crystal; space group; functional; result
Re3B; R-3c; r2SCAN; "modulus of rigidity (G) 164 GPa; Young's modulus 427 GPa"
CoNi4Rh6Be4Al; P4/mmm; r2SCAN; "volumetric mass density 9.03 g/cm^3; formation energy ΔE_cp relative to the most competing phases 42 meV atom⁻¹; cohesive energy E_c 5.10 eV/atom; N(E_F) 0.56 per eV per atom"
BaFe2GeSe6; C2/c; r2SCAN; "site magnetic moment (max.) 3.47 μB; saturation magnetisation μ_0M_s 0.00 T; energy of the lowest non-ferromagnetic order relative to the ferromagnetic state -186 meV per magnetic atom"
Cu3In2Sb4; P3; r2SCAN+rVV10; "volumetric mass density 6.52 g/cm^3; formation energy ΔE_cp relative to the most competing phases 53 meV atom⁻¹; cohesive energy E_c 3.24 eV/atom; N(E_F) 0.23 per eV per atom"